1. InGaZnO$_4$ (amorphous, OH coverage 6.9 nm⁻²), reaction O-H* + SiHCl3 → O-SiHCl2* + HCl (first ligand exchange), simulation box cross-sectional area: 1.16 nm2: RPBE//r²SCAN+rVV10 (remark: r2SCAN+rVV10 missed its lab check on barriers; a higher saddle may lie on the way; one patch of a glass that a learned potential made) relative energy of the TS (separated reactants = 0) 0.16 eV, reverse barrier from the adsorbed products 0.38 eV
2. Tl$_2$Hg$_2$Ba (space group P4$_2$/mnm), structure optimized with r2SCAN: LAK ballistic-limit conductance per cross-sectional area, current crossing the (001) plane 0.306 ×10¹⁵ S/m², ballistic-limit conductance per cross-sectional area, current crossing the (100) plane 0.211 ×10¹⁵ S/m², ballistic-limit conductance per cross-sectional area, current crossing the (110) plane 0.213 ×10¹⁵ S/m², ballistic-limit conductance per cross-sectional area, current crossing the (101) plane 0.296 ×10¹⁵ S/m², ballistic-limit conductance per cross-sectional area, current crossing the (111) plane 0.287 ×10¹⁵ S/m²
3. amorphous mixed oxide of indium, gallium and zinc in the atomic proportions 4:1:1, O atom (bonded to 2 In and 1 Ga at 1.81 to 2.20 Å), quenched, defect-free, sample ID 3: LAK on r²SCAN geometries (remark: such values missed their lab check; a learned potential made the glass) ¹⁷O quadrupole coupling constant (C_Q) -3.32 MHz
4. Ge, interstitial Mn atom (Mn$_{i}$), spin magnetic moments of 5 and 4 μB in charge states +2 and +1, respectively: r²SCAN (remark: this method missed its lab check) (+2/+1) double donor level above the valence band 0.18 eV, (+2/+1) double donor level below the conduction band 0.27 eV
5. tetragonal (P42/nmc) HfO2 with Sn on 6.25% of the cation sites, stress-free, one quasi-random Hf30Sn2O64 cell: r²SCAN+rVV10 (remark: not checked against measurements) ε$_∞$ (mean) 4.71
6. amorphous HfO2 with 6.7 OH per nm², reaction O-H* + Hf(NMe2)4 → O-Hf(NMe2)3* + HNMe2 (Hf(NMe2)4 = tetrakis(dimethylamido)hafnium) at a full inhibitor layer of butylphosphonic acid (bound by BuPO3H2 + OH* → PC4H10O3* + H2O; 3.3 per nm²), less one molecule per cell,, 1.19 nm² cell: r²SCAN+rVV10 (remark: one patch of a glass that a learned potential made) reacting H-N distance at the transition state 1.33 Å, reacting Hf-O distance at the transition state 3.29 Å, reacting O-H distance at the transition state 1.19 Å, reacting Hf-N distance at the transition state 2.15 Å
7. clean Ru(0001), Si atom (in SiH; bonded to H, and to 3 Ru of the surface) of the adsorbed product of the step SiH3(NiPr2) → SiH3* + NiPr2*, areal coverage of 0.99 per square nanometer: RPBE ΔSCF on r²SCAN+rVV10 geometries (remark: its lab check passed, but had no case like this; the product may have lower forms) Si 2p3/2 binding energy (referenced to the Fermi level, calibrated to one measured line) 99.83 eV
8. the fifth intermediate in the aqueous cleavage of the Si-N bond of Si(NH2)2-NH in the ring Si(NH2)2NH(SiH2NH) (a cluster model of silicon nitride) by water (helped by H3PO4), 3 further explicit waters, etchant at 1 mol/L, associative path; at this point: adduct: B3LYP-D4/C-PCM Si–N(leaving group) distance 2.051 Å, new Si–O bond length 1.627 Å, angle of the new bond relative to the bond to the leaving group 94 °
9. CH$_3$OH adsorbed on Mo(110) with an Br precoverage of 5.3 nm⁻², slab area 1.12 × 10⁻¹⁴ cm² per cell: r²SCAN+rVV10//rev-vdW-DF2 (remark: the same calculation in rev-vdW-DF2 missed its lab check on clean surfaces; the layer rearranges into a higher form than its reference, and a lower one may exist) adsorption energy ΔE$_{ads}$ (exothermic negative) -0.80 eV, coverage-induced change in adsorption energy from the clean surface (positive if weaker) 0.17 eV
10. gaseous CH2FCHF, name: 1,2-difluoroethyl radical: ωB97M-V//ωB97X-D3(BJ) contribution of fluorine 2p atomic orbitals to the molecular orbital holding the excess electron in the dissociated anion 86 %, contribution of carbon 2p atomic orbitals to the molecular orbital holding the excess electron in the dissociated anion 10 %, spatial extent (rms radius) of the excess-electron orbital in the fragmented anion 1.3 Å
11. Si, Zn–Zn defect pair (Zn$_{Si}$–Zn$_{Si}$), charge +1, spin 1/2, about C2h symmetry, nucleus: Si with 3 Si at 2.33 to 2.36 Å and 1 Zn at 2.41 Å, 4.05 Å from the atom with the most spin, mean of 4 alike: HSE06 (remark: probably depends on the cell's size; sensitive to the k-mesh; rough, as it's sensitive to the k-mesh; the isotropic part lacks core polarization) isotropic part of the ²⁹Si hyperfine tensor -6.59 MHz, A$_{dip}$(²⁹Si) (A∥ = A$_{iso}$ + 2A_dip) -5.28 MHz
12. an O vacancy near the interface of monoclinic HfO2(001) on amorphous SiO2, 2.2 Å into the amorphous SiO2 from interface 1, total charge 0, reaction: among the atoms of Si-Si + HF, a step that breaks Hf-F, O-Si, Si-F, Si-O and Si-H and forms Si-H and Si-F: r²SCAN+rVV10 (remark: one path at one site in one model; not checked against measurements) reaction energy ΔE$_r$ (E$_{FS}$ − E$_{IS}$) 1.83 eV